At the r2SCAN level, Ga₃IrBa₂ in P6₃/mmc, hexagonal shows a size of the Ga NMR quadrupolar coupling C_Q of 42.3 MHz and a maximum gallium nuclear quadrupole resonance (NQR) frequency of 22.5 MHz.
At the r2SCAN+U level, Ru₂NiBaO₈ in C2/m, monoclinic shows an E_form of -1.44 eV per atom.